First-principles data

With DFT-r2SCAN, we obtain for Bi1 In1 O6 Pt1 [P42nm, No. 102] a computed band gap of 0.00 eV.

With DFT-r2SCAN, we obtain for ZrRu3Ga2 [P-3m1] a resistivity times mean free path along worst axis of 15.0 ×10⁻¹⁶ Ω m².

Calculations on Na4 Pu3 S8 Sb1 [R-3m, No. 166] with DFT-r2SCAN yield an electrons per atom (filled shells, S 3p) of 4.7 and a band centre from the valence band top (filled shells, S 3p) of -2.93 eV.

With r²SCAN+U, we obtain for Bi1 Fe1 O3 [R-3c, No. 167] a field gradient Vzz (Bi) of 39.3 ×10²¹ V/m², a field gradient's asymmetry (Bi) of 0.00, a quadrupole coupling size (Bi) of 401 MHz, a highest NQR line (Bi) of 66.9 MHz, a field gradient Vzz (Fe) of 1.77 ×10²¹ V/m² and a field gradient's asymmetry (Fe) of 0.00.

With GW (G0W0@r²SCAN), we obtain for Sr4Ta2O9 [P63/m] a computed band gap of 6.73 eV. As measured, Sr4Ta2O9 (cubic) has a band gap of 4.81 eV (powder).

With r²SCAN+U, we obtain for Na2ZnU2(C2O4)6·4H2O [P-1] a computed band gap of 1.82 eV.

Calculations on Rb3CmO4 [P2/c] with DFT-r2SCAN yield a volume of 20.1 Å³/atom.

With r²SCAN+rVV10, we obtain for Ba2GaTiTe5 [Cmc21] a hole mass (along a) of 1.3 m_e and a hole mass (along c) of 32 m_e.